optB88-vdW//rev-vdW-DF2 gives the reaction CO* → C* + O* on Ru(0001) precovered with 5.9 CO per nm² (1.02 nm² cell) (remark: the same calculation in rev-vdW-DF2 missed its lab check on clean surfaces' barriers; any barrier to entering the layer is left out) an energy of the transition state relative to the gas-phase reactant of 0.26 eV.

ωB97X-D3(BJ) predicts that Hf(CH3O)4 + AlH3 → HfH(CH3O)3 + AlH2(CH3O) (gas-phase ligand exchange) has a Hf-O distance (reacting bond in the first reactant) of 1.93 Å, a Hf-O Mayer bond order (reacting bond in the first reactant) of 0.98, a Hirshfeld charge on the Hf in the first reactant of 0.88 e, a Al-H distance (reacting bond in the second reactant) of 1.59 Å, a Al-H Mayer bond order (reacting bond in the second reactant) of 0.95 and a Hirshfeld charge on the Al in the second reactant of 0.49 e.